DFT results

According to HLE17, Co2N (Pnnm) (+1.8% shear strain between [010] and [100]) has a computed energy gap of 0.00 eV. According to PET-OMat-S+D3(BJ) (machine-learned potential), Mg2HgZn2Se5 (R3m) (+2% uniaxial strain along [11-20]) has a mean atomic volume of 25.4 Å3/atom.